Calculations on the band of the antisymmetric deformation of CH3 bonded to N (mixed with the antisymmetric deformation of CH3 bonded to C; scissor of CH2 bonded to C and N; 5 modes per cell) at the reacting site before the step O-H* + (O)2Hf(NEtMe)2* → (O)3Hf(NEtMe)* + HNEtMe (earlier: Hf(NEtMe)4 binds at O-H and loses NEtMe as HNEtMe, then the grafted group loses NEtMe as HNEtMe to another O-H) on amorphous SiO2 with 4.1 OH per nm² (1.5 nm² cell) with DFT-PBEsol (remark: such values missed their lab check in r2SCAN+rVV10; one small patch, and a learned potential made the glass) yield a harmonic wavenumber (intensity-weighted mean) of 1417 cm-1.